Relaxed structures from a DFT study of the Te vacancy at the Cd core of the 30° Shockley partial in CdTe (F-43m)

They can include metastable forms and reference structures, such as a clean host or a free molecule. Learned potentials proposed many of the starting structures, and made any amorphous part.

The defect in the dipole's cell (Cd288Te287, charge -1), relaxed in r2SCAN:
575
Lattice="24.8616 -22.7179 1.0841 23.4425 22.7179 -1.3517 0 0 18.5481" pbc="T T T"
Cd 33.182 11.872 -0.664
Te 30.522 10.886 -0.553
Cd 17.081 11.762 -0.562
Te 17.116 14.631 -0.561
Te 27.893 7.089 -0.458
Cd 22.49 8.001 -0.452
Cd 30.552 8.057 -0.534
Te 22.479 10.848 -0.492
Cd 25.155 11.804 -0.493
Te 25.171 14.645 -0.469
Cd 19.804 15.586 -0.49
Cd 27.85 15.616 -0.509
Cd 27.971 4.256 -0.366
Te 19.845 18.441 -0.423
Te 27.893 18.449 -0.423
Cd 22.547 19.396 -0.384
Cd 17.45 0.376 -0.056
Cd 25.538 0.472 -0.143
Te 20.36 -4.244 0.126
Cd 23.019 -3.304 0.057
Cd 31.11 -3.331 0.097
Te 36.603 -4.212 0.201
Te 17.766 -8.03 0.347
Cd 36.593 -7.093 0.321
Cd 15.044 -3.243 0.344
Cd 12.417 -7.072 0.617
Te 9.739 -8.031 0.732
Te 12.399 -4.276 0.691
Cd 39.262 -3.313 0.667
Cd 7.133 -3.279 0.847
Te 47.477 -0.473 0.824
Cd 44.799 0.485 0.844
Te 39.622 -0.487 1.019
Te 7.219 -0.446 0.963
Cd 4.582 0.503 1.086
Te 4.862 3.335 1.328
Cd 7.587 4.254 1.338
Cd 39.945 4.37 1.331
Te 7.648 7.107 1.441
Te 39.92 7.18 1.42
Cd 37.246 0.744 1.617
Te 13.117 3.18 1.617
Te 37.243 3.507 1.62
Cd 10.367 7.977 1.552
Cd 34.552 8.112 1.608
Te 34.535 10.928 1.639
Cd 13.063 11.782 1.639
Te 15.762 7.035 1.732
Cd 15.778 4.167 1.783
Cd 31.962 4.28 1.843
Te 31.91 7.107 1.778
Cd 18.441 7.977 1.816
Te 18.441 10.837 1.762
Te 26.506 10.867 1.824
Cd 21.121 11.787 1.818
Cd 29.176 11.834 1.768
Te 21.145 14.639 1.826
Te 29.181 14.664 1.802
Cd 23.831 15.593 1.847
Te 21.271 3.302 1.932
Te 23.862 7.08 1.872
Cd 26.532 8.03 1.857
Te 23.879 18.437 1.921
Cd 26.568 19.41 1.897
Cd 13.597 0.31 1.99
Te 29.326 3.295 1.958
Cd 23.937 4.24 1.965
Cd 29.566 0.469 2.144
Te 26.905 -0.48 2.18
Te 34.863 -0.503 2.2
Cd 21.517 0.474 2.171
Te 18.878 -0.482 2.257
Cd 24.373 -18.445 2.443
Te 32.49 -4.266 2.436
Te 24.385 -4.247 2.38
Cd 27.055 -3.315 2.368
Te 21.686 -19.415 2.514
Te 24.463 -15.607 2.532
Cd 27.15 -14.656 2.502
Te 27.171 -11.813 2.524
Cd 29.859 -10.884 2.539
Te 21.783 -8.019 2.543
Te 29.847 -8.035 2.493
Cd 24.455 -7.081 2.483
Cd 32.534 -7.124 2.548
Cd 35.178 -3.358 2.486
Cd 19.009 -3.305 2.451
Cd 19.157 -14.607 2.636
Te 35.24 -11.872 2.619
Cd 21.819 -10.847 2.572
Te 16.371 -4.282 2.628
Te 19.142 -11.789 2.673
Te 37.94 -8.062 2.651
Cd 16.419 -7.092 2.674
Cd 40.634 -7.162 2.847
Cd 13.77 -10.849 2.856
Te 13.753 -8.038 2.918
Te 40.695 -4.299 2.917
Cd 43.399 -3.351 3.006
Cd 11.123 -3.275 3.036
Cd 8.412 -7.073 3.058
Te 8.438 -4.254 3.147
Te 43.589 -0.507 3.233
Te 11.184 -0.471 3.327
Cd 8.573 0.535 3.262
Cd 40.983 0.532 3.322
Te 3.218 -0.464 3.383
Cd 0.557 0.482 3.412
Te 8.942 3.344 3.663
Te 41.169 3.338 3.664
Cd 38.588 8.121 3.749
Cd 11.714 4.175 3.865
Cd 35.862 4.421 3.94
Te 11.696 7.042 3.895
Te 35.901 7.219 3.938
Cd 14.395 7.946 4.047
Te 14.404 10.821 3.97
Cd 33.184 11.87 3.963
Te 17.214 3.281 4.145
Te 19.819 7.068 4.146
Cd 30.552 8.058 4.096
Te 22.478 10.854 4.138
Te 30.522 10.886 4.081
Cd 17.088 11.754 4.081
Cd 25.156 11.807 4.142
Te 17.125 14.615 4.077
Cd 27.849 15.618 4.125
Te 33.29 3.326 4.192
Cd 19.885 4.219 4.242
Te 27.893 7.088 4.175
Cd 22.495 8.008 4.186
Te 25.17 14.648 4.16
Cd 19.813 15.558 4.155
Te 19.876 18.41 4.231
Te 27.888 18.452 4.203
Te 25.313 3.301 4.294
Cd 27.969 4.255 4.268
Cd 22.571 19.376 4.257
Te 14.904 -0.5 4.5
Te 22.885 -0.474 4.498
Te 30.872 -0.505 4.506
Cd 25.539 0.472 4.485
Cd 33.482 0.52 4.493
Cd 17.529 0.471 4.581
Cd 28.391 -18.444 4.732
Te 28.416 -4.261 4.699
Cd 23.026 -3.304 4.695
Cd 31.095 -3.344 4.735
Te 25.691 -19.405 4.754
Cd 20.411 -18.432 4.848
Te 28.481 -15.6 4.817
Cd 31.183 -14.675 4.848
Cd 25.828 -10.869 4.842
Te 25.803 -8.03 4.805
Cd 28.482 -7.103 4.803
Te 20.37 -4.253 4.769
Te 36.618 -4.217 4.832
Te 20.465 -15.602 4.94
Cd 23.144 -14.643 4.854
Te 23.149 -11.81 4.886
Te 31.207 -11.822 4.86
Cd 33.909 -10.923 4.939
Te 33.91 -8.054 4.873
Cd 20.432 -7.078 4.866
Cd 15.027 -3.279 4.945
Cd 17.799 -10.851 5.001
Te 17.769 -8.035 4.989
Cd 36.591 -7.1 4.953
Te 15.121 -11.784 5.163
Cd 39.325 -3.394 5.233
Cd 12.418 -7.082 5.253
Te 9.737 -8.031 5.367
Te 12.394 -4.277 5.35
Cd 7.132 -3.283 5.473
Te 47.579 -0.497 5.492
Te 39.574 -0.517 5.604
Te 7.229 -0.448 5.581
Cd 44.938 0.476 5.557
Cd 4.587 0.503 5.702
Cd 12.49 0.303 5.827
Te 4.866 3.334 5.961
Cd 7.598 4.246 5.994
Cd 39.947 4.386 6
Te 7.652 7.1 6.086
Te 39.926 7.188 6.063
Cd 37.216 0.774 6.218
Te 13.031 3.167 6.184
Cd 10.375 7.954 6.235
Te 37.243 3.527 6.268
Cd 34.536 8.14 6.261
Te 34.532 10.95 6.28
Cd 13.06 11.781 6.275
Cd 15.744 4.07 6.44
Te 15.737 6.967 6.373
Te 31.9 7.122 6.421
Te 18.437 10.801 6.4
Cd 29.175 11.831 6.404
Te 29.174 14.662 6.437
Cd 31.94 4.3 6.5
Te 23.866 7.081 6.508
Cd 18.409 7.937 6.456
Cd 26.537 8.029 6.494
Te 26.504 10.866 6.46
Cd 21.116 11.759 6.458
Te 21.154 14.612 6.469
Cd 23.837 15.576 6.488
Cd 26.582 19.401 6.538
Te 21.281 3.302 6.577
Te 29.313 3.297 6.601
Cd 23.947 4.24 6.607
Te 23.895 18.42 6.567
Te 26.872 -0.487 6.829
Te 34.855 -0.497 6.835
Cd 21.535 0.472 6.81
Cd 29.52 0.471 6.812
Te 18.894 -0.473 6.891
Te 24.38 -4.251 7.022
Cd 27.049 -3.32 7.009
Cd 24.386 -18.441 7.08
Cd 27.151 -14.655 7.137
Te 29.845 -8.036 7.128
Cd 24.451 -7.085 7.121
Te 32.485 -4.266 7.07
Cd 35.171 -3.362 7.097
Cd 18.995 -3.3 7.073
Te 21.701 -19.415 7.163
Te 24.463 -15.605 7.166
Te 27.17 -11.813 7.16
Cd 21.819 -10.85 7.21
Cd 29.857 -10.884 7.172
Te 21.779 -8.023 7.186
Cd 32.532 -7.126 7.175
Cd 19.172 -14.614 7.268
Te 35.241 -11.887 7.269
Te 19.144 -11.796 7.312
Te 37.941 -8.062 7.286
Cd 16.42 -7.073 7.305
Te 16.359 -4.267 7.26
Cd 13.772 -10.842 7.491
Cd 40.638 -7.17 7.472
Te 40.709 -4.3 7.546
Te 13.756 -8.031 7.556
Cd 43.417 -3.36 7.636
Cd 8.405 -7.078 7.696
Cd 11.079 -3.217 7.665
Te 8.418 -4.26 7.783
Te 43.584 -0.513 7.874
Cd 8.629 0.426 7.898
Cd 40.966 0.512 7.895
Te 3.271 -0.474 8.025
Cd 0.629 0.489 8.072
Te 11.221 -0.484 8.153
Te 8.921 3.28 8.31
Te 41.174 3.314 8.309
Cd 38.586 8.129 8.391
Cd 11.696 4.028 8.523
Te 11.704 6.944 8.547
Cd 35.849 4.435 8.594
Te 35.898 7.23 8.574
Te 14.396 10.809 8.603
Cd 33.18 11.874 8.611
Cd 14.374 7.932 8.67
Cd 30.547 8.061 8.747
Te 30.519 10.889 8.721
Cd 17.085 11.728 8.712
Te 17.133 14.593 8.696
Te 17.202 3.231 8.79
Te 33.284 3.328 8.83
Te 19.813 7.057 8.783
Te 27.891 7.088 8.818
Cd 22.49 7.998 8.821
Te 22.477 10.846 8.781
Cd 25.155 11.801 8.781
Te 25.17 14.643 8.807
Cd 19.821 15.541 8.79
Cd 27.849 15.614 8.765
Te 25.315 3.3 8.94
Cd 19.856 4.205 8.872
Cd 27.97 4.254 8.92
Te 19.887 18.396 8.862
Te 27.891 18.448 8.851
Cd 22.584 19.368 8.895
Te 14.861 -0.551 8.963
Te 22.887 -0.472 9.149
Te 30.869 -0.507 9.148
Cd 33.475 0.523 9.143
Cd 17.449 0.375 9.217
Cd 25.545 0.471 9.153
Te 28.417 -4.263 9.337
Cd 23.019 -3.304 9.335
Te 25.695 -19.398 9.398
Cd 28.397 -18.444 9.368
Te 25.802 -8.032 9.442
Cd 28.48 -7.105 9.44
Te 20.36 -4.243 9.402
Cd 31.095 -3.346 9.376
Cd 20.419 -18.437 9.493
Te 28.478 -15.6 9.454
Cd 31.176 -14.67 9.481
Cd 23.146 -14.648 9.492
Te 23.149 -11.814 9.524
Te 31.203 -11.817 9.496
Cd 25.829 -10.871 9.48
Te 33.904 -8.043 9.507
Cd 20.429 -7.068 9.505
Te 36.607 -4.224 9.452
Te 20.466 -15.608 9.58
Cd 33.901 -10.909 9.568
Cd 17.8 -10.845 9.635
Te 17.766 -8.028 9.622
Cd 36.591 -7.114 9.588
Cd 15.042 -3.241 9.618
Te 15.121 -11.777 9.8
Cd 39.308 -3.424 9.843
Cd 12.415 -7.071 9.89
Te 9.736 -8.029 10.005
Te 12.397 -4.275 9.964
Cd 7.132 -3.28 10.121
Te 47.609 -0.504 10.125
Te 39.539 -0.519 10.215
Te 7.223 -0.447 10.24
Cd 44.976 0.464 10.182
Cd 4.587 0.502 10.367
Te 4.861 3.335 10.603
Cd 7.586 4.252 10.611
Cd 39.95 4.392 10.647
Te 7.647 7.105 10.716
Te 39.93 7.193 10.697
Cd 10.367 7.974 10.826
Cd 37.192 0.815 10.857
Te 13.116 3.18 10.891
Te 37.242 3.557 10.91
Cd 34.54 8.13 10.913
Te 34.532 10.943 10.921
Cd 13.063 11.778 10.912
Te 15.761 7.034 11.007
Te 18.44 10.835 11.049
Cd 29.175 11.835 11.045
Cd 15.776 4.166 11.057
Te 23.861 7.081 11.147
Te 31.903 7.115 11.062
Cd 18.44 7.974 11.094
Cd 26.532 8.03 11.134
Te 26.505 10.867 11.099
Cd 21.124 11.773 11.098
Te 21.151 14.625 11.118
Te 29.18 14.665 11.077
Cd 23.837 15.582 11.131
Te 21.271 3.304 11.209
Te 29.324 3.292 11.246
Cd 23.938 4.241 11.244
Cd 31.953 4.291 11.16
Te 23.891 18.426 11.217
Cd 26.578 19.405 11.18
Cd 13.595 0.31 11.265
Cd 21.517 0.476 11.449
Te 18.878 -0.48 11.531
Te 26.92 -0.477 11.48
Te 34.859 -0.495 11.47
Cd 29.585 0.468 11.497
Cd 27.058 -3.312 11.649
Cd 24.382 -18.444 11.728
Te 32.483 -4.266 11.711
Te 24.389 -4.246 11.657
Cd 35.165 -3.356 11.708
Cd 19.009 -3.304 11.727
Te 21.693 -19.425 11.813
Te 24.462 -15.608 11.807
Cd 27.151 -14.657 11.777
Te 27.168 -11.814 11.799
Cd 29.856 -10.886 11.812
Cd 21.823 -10.846 11.845
Te 21.785 -8.019 11.818
Te 29.841 -8.036 11.766
Cd 24.457 -7.08 11.76
Cd 32.526 -7.126 11.813
Cd 19.175 -14.605 11.905
Te 35.239 -11.874 11.893
Te 19.146 -11.789 11.945
Te 37.938 -8.06 11.929
Cd 16.419 -7.089 11.948
Te 16.371 -4.279 11.902
Cd 13.77 -10.844 12.131
Cd 40.653 -7.215 12.09
Te 40.727 -4.327 12.137
Cd 41.248 0.73 12.076
Te 13.752 -8.034 12.191
Cd 8.411 -7.074 12.333
Cd 43.449 -3.404 12.279
Cd 11.121 -3.275 12.31
Te 8.437 -4.254 12.422
Te 43.648 -0.548 12.516
Cd 8.573 0.535 12.539
Te 11.184 -0.47 12.604
Te 3.246 -0.47 12.679
Cd 0.596 0.487 12.744
Te 8.943 3.345 12.938
Te 41.127 3.34 12.999
Cd 38.581 8.125 13.03
Cd 11.715 4.177 13.139
Te 11.698 7.045 13.17
Te 35.904 7.214 13.22
Te 14.404 10.828 13.246
Cd 33.182 11.875 13.249
Cd 35.888 4.417 13.301
Cd 14.396 7.95 13.321
Te 17.213 3.283 13.419
Te 19.818 7.07 13.425
Cd 30.551 8.062 13.385
Te 22.479 10.853 13.42
Te 30.521 10.889 13.358
Cd 17.085 11.768 13.363
Cd 25.157 11.805 13.42
Te 17.11 14.637 13.367
Te 25.173 14.646 13.445
Cd 19.81 15.549 13.44
Cd 27.852 15.617 13.403
Te 33.311 3.311 13.472
Cd 19.883 4.222 13.517
Te 27.892 7.091 13.453
Cd 22.495 8.007 13.463
Te 19.877 18.408 13.531
Te 27.893 18.45 13.487
Cd 22.575 19.382 13.542
Te 25.314 3.303 13.572
Cd 27.97 4.258 13.554
Te 14.904 -0.499 13.774
Te 22.887 -0.473 13.776
Te 30.999 -0.471 13.816
Cd 25.54 0.474 13.774
Cd 17.527 0.473 13.854
Cd 33.663 0.518 13.896
Te 25.697 -19.4 14.041
Cd 28.398 -18.443 14.012
Te 20.373 -4.252 14.044
Te 28.438 -4.246 13.975
Cd 23.029 -3.303 13.971
Cd 31.113 -3.311 14.024
Cd 20.387 -18.439 14.138
Te 28.48 -15.6 14.094
Cd 31.182 -14.678 14.123
Cd 23.144 -14.646 14.131
Te 31.2 -11.825 14.135
Cd 25.83 -10.864 14.117
Te 33.882 -8.069 14.146
Te 25.812 -8.024 14.08
Cd 20.434 -7.077 14.141
Cd 28.491 -7.09 14.081
Te 36.518 -4.237 14.119
Te 20.463 -15.608 14.214
Te 23.15 -11.81 14.161
Cd 33.902 -10.939 14.214
Cd 36.552 -7.135 14.228
Cd 15.027 -3.277 14.22
Cd 17.801 -10.85 14.273
Te 17.771 -8.034 14.261
Te 15.122 -11.78 14.436
Cd 12.418 -7.081 14.528
Cd 39.264 -3.969 14.48
Te 9.737 -8.027 14.644
Te 12.394 -4.275 14.624
Cd 7.136 -3.283 14.752
Te 47.533 -0.489 14.78
Te 7.237 -0.449 14.864
Cd 44.894 0.506 14.91
Cd 4.598 0.504 15.001
Cd 12.491 0.305 15.103
Te 4.874 3.336 15.24
Cd 7.604 4.249 15.27
Te 39.928 7.184 15.328
Cd 39.803 4.39 15.433
Te 7.656 7.104 15.361
Te 13.032 3.17 15.458
Te 37.226 3.299 15.51
Cd 10.379 7.959 15.511
Te 15.738 6.972 15.648
Cd 34.546 8.131 15.552
Te 34.534 10.943 15.557
Cd 13.064 11.795 15.551
Cd 15.744 4.073 15.715
Te 31.908 7.113 15.695
Cd 18.408 7.949 15.732
Te 18.434 10.816 15.68
Te 26.506 10.867 15.737
Cd 21.115 11.766 15.738
Cd 29.176 11.832 15.682
Te 29.178 14.662 15.715
Cd 31.964 4.285 15.781
Te 23.866 7.083 15.784
Cd 26.536 8.03 15.771
Te 21.15 14.621 15.755
Cd 23.834 15.585 15.766
Cd 26.578 19.403 15.816
Cd 38.068 0.477 15.862
Te 21.278 3.303 15.851
Te 29.327 3.297 15.875
Cd 23.943 4.243 15.88
Te 23.889 18.429 15.854
Te 26.904 -0.479 16.1
Te 35.246 -0.395 16.124
Cd 21.528 0.474 16.081
Cd 29.561 0.468 16.084
Te 18.889 -0.474 16.164
Te 24.39 -4.246 16.295
Te 32.521 -4.237 16.345
Cd 18.994 -3.301 16.346
Cd 27.06 -3.314 16.283
Cd 24.386 -18.433 16.364
Te 24.466 -15.597 16.444
Cd 27.153 -14.646 16.413
Te 27.175 -11.803 16.435
Cd 29.862 -10.869 16.448
Te 29.859 -8.019 16.403
Cd 24.456 -7.081 16.396
Cd 35.173 -3.225 16.44
Te 21.695 -19.391 16.451
Cd 19.171 -14.614 16.543
Te 35.246 -11.881 16.544
Cd 21.819 -10.848 16.484
Te 21.784 -8.02 16.459
Cd 32.547 -7.098 16.459
Te 16.359 -4.269 16.533
Te 19.143 -11.794 16.583
Te 37.941 -8.044 16.56
Cd 16.421 -7.074 16.578
Cd 13.772 -10.842 16.766
Te 13.757 -8.032 16.83
Cd 40.633 -7.121 16.771
Te 40.665 -4.224 16.86
Cd 43.405 -3.277 16.892
Cd 11.083 -3.215 16.941
Cd 40.587 0.458 16.907
Cd 8.407 -7.076 16.973
Te 8.423 -4.259 17.061
Te 43.325 -0.438 17.083
Cd 8.638 0.429 17.178
Te 3.244 -0.471 17.304
Te 11.228 -0.483 17.432
Cd 0.594 0.483 17.365
Te 8.926 3.282 17.587
Te 41.186 3.267 17.595
Cd 38.585 8.125 17.659
Cd 11.7 4.033 17.798
Cd 35.917 4.362 17.782
Te 11.707 6.949 17.823
Te 35.915 7.175 17.838
Cd 14.377 7.94 17.944
Te 14.399 10.818 17.876
Te 17.201 3.231 18.063
Te 33.32 3.306 18.092
Cd 19.855 4.206 18.145
Te 19.814 7.059 18.054
Te 14.864 -0.552 18.238
Te 25.315 3.302 18.209
Cd 33.605 0.485 18.315
Te 22.883 -0.473 18.415
Te 30.955 -0.492 18.398
Cd 28.398 -18.441 18.642
Te 28.432 -4.252 18.611
Te 25.7 -19.401 18.671
Te 28.479 -15.596 18.727
Te 25.811 -8.024 18.716
Cd 28.49 -7.096 18.716
Cd 20.374 -18.405 18.771
Cd 31.177 -14.666 18.755
Cd 23.149 -14.638 18.77
Te 23.153 -11.804 18.798
Te 31.206 -11.812 18.769
Cd 25.833 -10.863 18.755
Cd 33.903 -10.902 18.843
Te 33.91 -8.037 18.784
Cd 20.428 -7.068 18.777
Te 20.466 -15.583 18.858
Cd 17.799 -10.847 18.909
Te 15.121 -11.781 19.073
